Computed values

- tetragonal Os2 Si2 Y1 [I4/mmm]: r2SCAN (remark: metallic, and in good metals electrons carry most of the heat) bulk-to-shear modulus ratio 1.91, longitudinal sound velocity 5.35 km s⁻¹, transverse speed of sound 2.97 km s⁻¹, average sound velocity 3.31 km s⁻¹, Debye temperature 386 K, minimum phonon thermal conductivity 0.96 W/mK
- tetragonal As1 Cu5 Sn1 [P4/mmm]: r2SCAN (remark: metallic, and in good metals electrons carry most of the heat) bulk-to-shear modulus ratio 3.73, longitudinal sound velocity 4.38 km s⁻¹, transverse speed of sound 1.95 km s⁻¹, average sound velocity 2.20 km s⁻¹, Debye temperature 268 K, minimum phonon thermal conductivity 0.77 W/mK